Formula	Space group	Case	Functional	Remark	Result	measured
CaBe2N2	I4/mcm	-	GGA-PBEsol	without LO-TO splitting	highest optical phonon frequency at Γ 1113 1/cm	-
ordered Mg0.25Cd0.25Zn0.5Se0.5S0.5	C2	-2.25% biaxial strain in the (001) plane, other dimensions held	MACE-MPA-0 (machine-learned potential)	without LO-TO splitting	highest optical phonon frequency at Γ 349 1/cm	-
CuSe	Pmmn	-	r2SCAN+D3(BJ)	doubtful	mean magnitude of the group velocity on the Fermi surface 5.127 10⁵ m/s	-
KRb2Sc3Te6	Cm	-	DFT-LDA	doubtful	CBM effective mass 0.58 m_0	-
zirconium orthogermanate	I41md	-	MACE-MPA-0 (machine-learned potential)	-	formation enthalpy -2.54 eV atom⁻¹	-
AuCu4	I4/m	-	r2SCAN meta-GGA	-	ρ 11.76 g/cm³; mean distance to the closest neighbouring atom 2.548 Å; unit-cell edge length a 5.872 Å; c-axis lattice parameter 3.696 Å; mean bond length between the Au site and its 12 nearest neighbours 2.639 Å	-
Ru3Pd3Ge2Si	P-6	-	GGA-PBEsol	without LO-TO splitting	highest optical phonon frequency at Γ 364 1/cm	-
CaLaNi2Si4	Amm2	+3% biaxial strain in the (100) plane, other dimensions held	HSE06 hybrid DFT	-	mean density of states in a window of roughly ±0.2 eV centred on EF 0.320 states/eV per atom; strain energy per atom 22.39 meV per atom; average in-plane stress (σxx + σyy)/2 (tensile > 0) 6.303 GPa	-
InAlPAs	R3m	-0.5% biaxial strain in the (0001) plane	PET-MAD-S 1.6 (machine-learned potential)	-	atomic volume 24.1 A^3/atom	-
γ-gallium monoselenide	R3m	-2% uniaxial strain along [1-100]	r2SCAN+D3(BJ)	without LO-TO splitting	highest optical phonon frequency at Γ 313 1/cm	unstrained GaSe (γ, R3m): highest zone-centre phonon = 307.4 cm⁻¹ (single crystal, 298 K, A1 mode, Raman scattering)
ordered Ga0.4Al0.6As0.6Sb0.4	Imm2	-1.5% biaxial strain in the (001) plane	DFT-LDA	-	calculated Eg 0.60 eV	-
ordered Sc0.2Ga0.8N	I-4m2	-	r2SCAN meta-GGA	-	lowest ω_opt(Γ) (< 0 if imaginary) 117.4 1/cm; isotropic average of the lattice thermal conductivity tensor at room temperature 73.46 W/m-K; κL (⊥ c, 300 K) 90.50 W/m-K; orientation-averaged phonon thermal conductivity at room temperature for isotopically pure material 80.60 W/m-K	-
W3N2	R-3m	-	MACE-MPA-0 (machine-learned potential)	doubtful: it relaxed to a cell whose proportions differ from the given one's by over 8%	atomic volume 11.3 A^3/atom	-
CsCl-type TiCo	-	+3% biaxial strain in the (110) plane	GGA-PBEsol	-	lowest ω_opt(Γ) (< 0 if imaginary) 208.2 1/cm	-
LaCO	C2/m	-	SevenNet-l3i5 (machine-learned potential)	-	atomic volume 17.3 A^3/atom	-
Ba4AgZn	P4/mmm	-	r2SCAN meta-GGA	-	(ρλ)_c 28.87 10⁻¹⁶ Ω m²	-